Simulation summary

Task: estimate the harmonic transition-state theory on RPBE//rev-vdW-DF2 result for the reaction CH2* + O* → CH* + OH* on Mo(111).
Answer: log10 of the forward rate constant in s⁻¹ (200 °C, per site at unit coverages) 6.5, log10 of the forward rate constant in s⁻¹ (300 °C, per site at unit coverages) 7.5, log10 of the forward rate constant in s⁻¹ (400 °C, per site at unit coverages) 8.3 and log10 of the backward rate constant in s⁻¹ (300 °C, per site at unit coverages) 7.9

Task: estimate the harmonic transition-state theory on RPBE//rev-vdW-DF2 result for the reaction Ru(Cp)* → Ru(cyclo[CCHCHCHCH])* + H* on Ru(0001) precovered with 3.9 CN per nm² (supercell area of 1.02 nm²).
Answer: log10 of the forward rate constant in s⁻¹ (200 °C) -0.7, log10 of the forward rate constant in s⁻¹ (300 °C) 1.7, log10 of the forward rate constant in s⁻¹ (400 °C) 3.4 and log10 of the backward rate constant in s⁻¹ (300 °C, per site at unit coverages) 6.9